Simulation summary

Within rev-vdW-DF2, CH3/MoSi2(110) (tetragonal phase, Mo/Si-terminated) (remark: this method missed its lab check) is found to have an adsorption energy (negative if bound) of -2.06 eV and a formation energy (against CH4(g) and H2(g)) of 0.40 eV.

Within HSE06, the B_Al-B_Al associate in aluminum nitride (AlN) (charge -1, spin 1/2, about C1 symmetry, nucleus: B with 4 N at 1.52 to 1.72 Å, part of the defect, 3.79 Å from the atom with the most spin) (remark: this charge is never the stable one; in a test radical the isotropic part was over 25% off the all-electron value) is found to have a principal ¹¹B hyperfine value (smallest in size) of -0.40 MHz, a principal ¹¹B hyperfine value (middle in size) of 0.40 MHz, a principal ¹¹B hyperfine value (largest in size) of -0.41 MHz and a core-polarization part of the isotropic ¹¹B hyperfine coupling of -0.02 MHz.

Within r²SCAN+rVV10//rev-vdW-DF2, the reaction SiBrI2* → SiI2* + Br* on Si-terminated Mo5Si3(110) (remark: not checked against measurements) is found to have a reaction energy (each species adsorbed separately) of -1.01 eV.

the reaction MoCp(CO)2(NO)* → Mo(CO)2(NO)* + (Cp)* on Mo(110) precovered with 11.4 O per nm² (lateral cell area: 1.75 nm²) was studied in r²SCAN+rVV10//rev-vdW-DF2 (remark: the same calculation in rev-vdW-DF2 missed its lab check on clean surfaces' barriers; the layer has a lower arrangement that the search missed; the layer rearranges into a higher form than its reference, and a lower one may exist; the clean surface's value is doubtful), where its energy of the transition state less that on the clean surface, both relative to the gas equals 3.87 eV.